Computed values

- amorphous 1:3:2 indium-gallium-zinc oxide, In atom (bonded to 5 O; to 6 O without the defect; 2.22 Å from the defect) at an O vacancy (charge +2; the missing O was bonded to 2 In and 1 Zn; nearest metals In at 2.2 Å, In at 2.5 Å, Zn at 2.7 Å, Ga at 3.4 Å and Ga at 3.5 Å): HSE06 on r2SCAN geometries (remark: such values missed their lab check, which had only other elements; a learned potential made the glass; includes a lasting rearrangement of the glass) ¹¹⁵In quadrupolar coupling constant C_Q 213 MHz
- gas-phase dissociative ionization e⁻ + Ru(allyl)2(CO)2 → Ru(allyl)2(CO)⁺ + CO + 2 e⁻: B2GP-PLYP-D3(BJ)//ωB97X-D3(BJ) (remark: not checked against measurements) minimum energy thermochemically required for the reaction at 0 K 8.74 eV
- Σ19 (331)[1-10] symmetric tilt grain boundary in rock-salt ZrN: RPBE (remark: not checked against measurements) interfacial energy of the grain boundary 1.972 J m⁻²
- amorphous Si₃N₄ with surface densities of 4.3 NH₂ and 4.3 NH per nm², MoO2Cl2 adsorbed on a full inhibitor layer of benzoic acid (bound by PhCOOH + NH2* → C7H5O2* + NH3; 4.3 per nm²), less one molecule per cell,, surface cell area 1.16 nm²: rev-vdW-DF2//r2SCAN+rVV10 (remark: not checked against measurements; one patch of a glass that a learned potential made; the slab has a lower form) molecular adsorption energy, E(surface + molecule) − E(surface) − E(molecule) -0.52 eV
- SiO₂ film on the Si(001) substrate in model 4, Si atom (bonded to 1 H at 1.46 Å and 3 O at 1.63 to 1.66 Å; 3.8 Å into the amorphous SiO2 from the interface) in a stack: r2SCAN ΔSCF on HSE06 geometries (remark: atoms' shifts narrowly missed their lab check; one small model of the interface; the frozen core made Si's shifts 12% too large in test molecules; includes this model's interface dipole) Si 2p BE shift (reference: mean Si⁰ peak position inside the Si layer) 3.43 eV
- glassy InGaZnO₄, Ga atom (with a share of the trapped electrons; neighbours O at 1.88, 1.90, 2.05 and 2.16 Å; nearest metal Zn at 2.91 Å; 1.86 Å from the defect) at an O vacancy (charge 0; the missing O was bonded to 1 In, 1 Ga and 1 Zn; nearest metals Zn at 1.6 Å, Ga at 1.9 Å, In at 1.9 Å, Ga at 2.6 Å and Ga at 3.0 Å): r2SCAN meta-GGA (remark: not checked against measurements; a learned potential made the glass; with the core hole its sign may differ) Ga 1s binding energy shift in the initial-state approximation, relative to the Ga mean in the pristine film 0.14 eV, initial-state Ga 1s core-level binding energy shift relative to the same atom in the defect-free structure 0.14 eV
- Ru(0001) (clean surface), ordered monolayer of the carboxylic acid C13H23F3O2 (R-COOH → RCOO* + ½ H2, R = 12,12,12-trifluorododecyl), 2-molecule cell, 4.54 molecules/nm²: r2SCAN+rVV10 on rev-vdW-DF2 geometries (remark: this kind of calculation missed its lab check; such changes were mostly too negative) work-function modification Δϕ due to the coating 0.38 eV
- amorphous HfO2 with 6.7 OH per nm², dichlorobis(cyclopentadienyl)hafnium adsorbed on a full inhibitor layer of bis(dimethylamino)dimethylsilane (bound by SiMe2(NMe2)2 + H* → SiC4H12N* + C2H7N; 1.7 per nm²), less one molecule per cell,, 1.19 nm² cell: transition-state theory on r2SCAN+rVV10 (remark: not checked against measurements; one patch of a glass that a learned potential made; with estimated vibrations) Arrhenius activation energy of molecular desorption at 250 °C 1.20 eV, log10 of the attempt frequency for molecular desorption in s⁻¹ at 250 °C 17.6, decadic logarithm of the molecular desorption rate constant in s⁻¹ at 150 °C 3.3, decadic logarithm of the molecular desorption rate constant in s⁻¹ at 250 °C 6.1, decadic logarithm of the molecular desorption rate constant in s⁻¹ at 350 °C 7.9
- cubic gallium(III) arsenide, interstitial phosphorus atom (Pᵢ), q = +1: DFT (PBEsol) (remark: from a small supercell, whose images affect the defect strongly) on-site force constant of P along the softest direction 6.6 eV/Å², intermediate principal value of the onsite force-constant tensor Φii of the phosphorus atom 12.1 eV/Å², P self-force constant along the stiffest principal axis 12.2 eV/Å²
- amorphous 2:2:1 indium-gallium-zinc oxide, Zn atom (neighbours O at 1.92, 1.99, 2.00 and 2.01 Å; nearest metal Zn at 2.91 Å), quenched sample no. 7, free of defects: r2SCAN ΔSCF (remark: not checked against measurements; a learned potential made the glass) XPS chemical shift ΔEb of the Zn 2p level relative to its mean in the defect-free film -0.43 eV
- clean Si(100)-p(2×2) buckled-dimer surface after addition of 5.1 HF per nm², recoil ejection of F from the surface, outermost F atom with 1 F-Si bond to the surface, 7.753 eV recoil along the outward surface normal, 1.18 nm² cell, 0 K, single trajectory: r2SCAN molecular dynamics m(F) within the atomic spheres at t = 6.31 fs 0.00 μ_B, m(F) within the atomic spheres at t = 13.71 fs 0.00 μ_B, m(F) within the atomic spheres at t = 22.51 fs 0.00 μ_B, m(F) within the atomic spheres at t = 33.01 fs 0.40 μ_B, m(F) within the atomic spheres at t = 46.51 fs 0.49 μ_B, m(F) within the atomic spheres at t = 61.51 fs 0.53 μ_B
- a-HfO₂/a-InGaZnO₄ interface with a nearby oxygen vacancy, at a depth of 5.2 Å in amorphous InGaZnO₄ from interface 2, with 1 Ga and 2 In nearest neighbors, EF = E_VBM of a-InGaZnO₄, relative to molecular O₂: r2SCAN meta-GGA (remark: one site in one model; includes a wider rearrangement of the stack; not converged with the cell's size; a lower structure may be missing; not checked against measurements) E_f (q = +2) -0.05 eV
- alpha-aluminium oxide in R3̄c, interstitial gold atom (Auᵢ), μi = μi(pure element) for every species: rev-vdW-DF2 with HSE06 band edges (remark: a lower state may be missing; the guest may have taken a host atom's site; not checked against measurements) E_form (EF at midgap) 11.34 eV, ground-state defect charge for EF − EV = Eg/2 1 e
- hydrogen interstitial close to the amorphous SiO₂/amorphous InGaZnO₄ interface, 0.6 Å deep in the amorphous SiO₂ measured from interface #2, number of bonds: 1 to O for charge +1 e, 1 to In and 1 to Zn for charge -1 e: r2SCAN meta-GGA (remark: one site in one model; one charge is only metastable; includes a wider rearrangement of the stack; its depth differs with its charge; the same calculation in HSE06 missed its lab check) +1/-1 trap level above the valence band edge of amorphous InGaZnO₄ 2.59 eV
- Mo native oxide, modeled as a-MoO₃ with 4.1 OH/nm², reaction aniline → NHPh* + H* (by N-H scission), surface cell area 1.46 nm²: r2SCAN+rVV10 (remark: this method missed its lab check on barriers; a spin crossing wasn't calculated; an electron probably moves on adsorption; its electronic state is in doubt; one patch of a glass that a learned potential made; the adsorbed molecule is an ion; the path was followed in a higher electronic state) activation energy from the adsorbed state 1.47 eV
- surface reaction CN(ad) → C(ad) + N(ad) on Mo(110) with coadsorbed oxygen at 10.7 atoms/nm², supercell area of 1.12 nm²: harmonic transition-state theory on rev-vdW-DF2 (remark: this method missed its lab check on clean surfaces' barriers; the layer has a lower arrangement that the search missed; the barrier may be far too high, as the path may not begin at the reactant's lowest pose; the surface itself rearranges; the layer rearranges into a higher form than its reference, and a lower one may exist) 200 °C forward rate constant, log10(k/s⁻¹) -1.4, 300 °C forward rate constant, log10(k/s⁻¹) 1.1, 400 °C forward rate constant, log10(k/s⁻¹) 2.8
- gas-phase reaction [InHMe2]2 → 2 InHMe2: a collision-limit estimate on ωB97M(2)//PBE0-D3(BJ) (remark: not checked against measurements) log10 of the upper-bound first-order rate constant (s⁻¹) in the high-pressure limit at 200 °C 8.4, log10 of the upper-bound first-order rate constant (s⁻¹) in the high-pressure limit at 300 °C 10.4, log10 of the upper-bound first-order rate constant (s⁻¹) in the high-pressure limit at 400 °C 11.8
- a single Cu adatom on Ta(110) with Si in a quarter of its top layer: r2SCAN+rVV10 (remark: not checked against measurements; the added element's arrangement is assumed) activation energy for adatom hopping along the easiest direction 0.693 eV, exchange diffusion barrier with a surface atom 0.729 eV
- gaseous In(OiPr): PBE0-D3(BJ) interatomic distance between the central indium atom and the oxygen atom of the ligand 2.012 Å, IAO net atomic charge on the central indium atom 0.49 e, Bader charge of the central In atom 0.70 e
- α-beryllia, nitrogen dopant on an oxygen site (N(O)), charge state q = 0, spin S = 1/2: HSE06 hybrid DFT radial distance R of the 3 nearest Be atoms from N 1.64 Å, N–Be bond-stretching stiffness for each of the 3 Be atoms closest to N 9.5 eV/Å², d(N–Be) for the 4th nearest Be atom 1.92 Å, N–Be stretching force constant for the 4th nearest Be atom 0.4 eV/Å²
- SiI3OH adsorbed on Si-terminated Mo5Si3(110): detailed balance with unit sticking on rev-vdW-DF2 (remark: this method missed its lab check on binding energies) common logarithm of the desorption rate coefficient k_des in s⁻¹ at 200 °C 8.0, common logarithm of the desorption rate coefficient k_des in s⁻¹ at 300 °C 9.7, common logarithm of the desorption rate coefficient k_des in s⁻¹ at 400 °C 10.9
- one Y atom on free-standing graphene with a divacancy whose 4 rim atoms are replaced by N: r2SCAN+rVV10 (remark: this method missed its lab check) E_sheet + E_free atom − E_sheet+atom at the most stable site 8.57 eV, energy of the transition state for crossing the sheet, with the free atom as zero -6.14 eV, formation energy at the most stable site, referenced to bulk Y -4.24 eV, energy of the penetration transition state referenced to bulk Y -1.81 eV, relative energy of the deepest site (zero: adatom on pristine sheet) -6.83 eV, ΔETS for passing through the sheet (ref. adatom on pristine sheet) -4.39 eV
- gallium(III) nitride in P6₃mc, ordered In-for-Ga substitution (1 per 6 Ga sites), hexagonal wurtzite, P31m-symmetric Ga₅InN₆ cell with no net charge, shear deformation in the (101̄0)[1̄21̄0] system, otherwise stress-free: HSE06 on r2SCAN geometries (remark: on a coarse k-mesh that may miss the band edges) band gap at the r2SCAN peak stress (highest occupied to lowest unoccupied level, zero if the solute adds carriers) 1.92 eV
- P4mm KNbO₃(001) slab between two SrO-terminated SrVO₃(001) electrodes held at the same potential, 17 cation planes thick, ending in NbO2, cubic perovskite SrVO3 strained to fit the film, abrupt single-domain model, planes counted from the interface that the polarization points away from: r2SCAN+rVV10 (remark: not checked against measurements) average cation charge from Bader analysis in cation layer 1 2.80 e, average cation charge from Bader analysis in cation layer 2 0.83 e, average cation charge from Bader analysis in cation layer 3 2.85 e, average cation charge from Bader analysis in cation layer 4 0.83 e, average cation charge from Bader analysis in cation layer 5 2.85 e, average cation charge from Bader analysis in cation layer 6 0.83 e
- an isolated pair of neutral Mo and Pd atoms, lowest electronic state found, relative to the separate atoms: scalar-relativistic ωB97M-V (remark: not checked against measurements) E_int at R = 2.2 Å -0.508 eV
- amorphous gallium zinc oxide with an atomic Ga:Zn ratio of 1:5, O atom (bonded to 1 Ga and 2 Zn; to 1 Ga and 3 Zn without the defect; 3.91 Å from the defect) at an O vacancy (charge +2; the missing O was bonded to 4 Zn; nearest metals Zn at 2.3 Å, Zn at 2.7 Å, Zn at 2.8 Å, Zn at 3.4 Å and Zn at 3.7 Å): HSE06 on r2SCAN geometries (remark: such values missed their lab check; a learned potential made the glass) C_Q (e²qQ/h) of ¹⁷O -4.22 MHz
- the gas-phase ligand exchange Si(CH3)4 + BH3 → SiH(CH3)3 + BH2CH3: PBE0-D3(BJ)//ωB97X-D3(BJ) (remark: not checked against measurements) enthalpy change from reactants to products at 298 K -12.7 kJ/mol
- an isolated pair of neutral Cr and I atoms, lowest electronic state found, relative to the separate atoms: scalar-relativistic CCSD(T) (remark: not checked against measurements) E_int at R = 1 Å 175.6 eV, E_int at R = 1.1 Å 115.1 eV, E_int at R = 1.2 Å 75.84 eV, E_int at R = 1.3 Å 49.96 eV, E_int at R = 1.4 Å 33.07 eV, E_int at R = 1.5 Å 21.56 eV
- amorphous 4:1:1 indium-gallium-zinc oxide, In atom (bonded to 5 O; 3.49 Å from the defect) at an O vacancy holding one H (charge +1; as H on metal; the missing O was bonded to 2 In, 1 Ga and 1 Zn; nearest metals In at 2.1 Å, Ga at 2.1 Å, In at 2.2 Å, Zn at 2.4 Å and Zn at 3.4 Å): LAK on r2SCAN geometries (remark: such values missed their lab check, which had only other elements; a learned potential made the glass) ¹¹⁵In quadrupolar coupling constant C_Q -188 MHz
- TiN (100), bare, reaction RuO4 → RuO3* + O* at a full inhibitor layer of CF3COOH (bound by CF3COOH → C2O2F3* + ½ H2; 5.6 per nm²), less one molecule per cell,, surface cell area 1.78 nm²: r2SCAN+rVV10 (remark: not checked against measurements) TS energy relative to separated reactants -3.35 eV, activation energy from the adsorbed state 0.94 eV, TS energy on the inhibited surface relative to that on the uninhibited surface, each at its best site 3.63 eV, reaction energy before product desorption, relative to the separated reactants -3.63 eV
- helium–mercury neutral-atom pair in isolation, lowest electronic state identified: scalar-relativistic r2SCAN highest occupied one-electron energy level at an internuclear separation of 0.8 Å -3.77 eV, highest occupied one-electron energy level at an internuclear separation of 0.9 Å -3.78 eV, highest occupied one-electron energy level at an internuclear separation of 1 Å -3.88 eV, highest occupied one-electron energy level at an internuclear separation of 1.1 Å -4.09 eV, highest occupied one-electron energy level at an internuclear separation of 1.2 Å -4.39 eV, highest occupied one-electron energy level at an internuclear separation of 1.3 Å -4.73 eV
- amorphous 2:1:1 indium-gallium-zinc oxide, O atom (neighbours Ga at 1.88 Å (which has 2 O), Zn at 2.04 Å (4 O), Zn at 2.19 Å (5 O), In at 2.29 Å (6 O); 3.13 Å from the defect) at an O vacancy holding one H (charge 0; as H on metal; the missing O was bonded to 1 In, 1 Ga and 1 Zn; nearest metals Zn at 2.0 Å, Ga at 2.2 Å, In at 2.2 Å, Ga at 3.0 Å and Zn at 3.5 Å): r2SCAN meta-GGA (remark: a learned potential made the glass; the structure isn't a minimum in HSE06; it may ionize in a larger cell; this form is never the stable one in HSE06) Ns↑ − Ns↓ in the atom's PAW sphere 0.008 electrons, p spin population ρp inside the atom's PAW sphere 0.093 electrons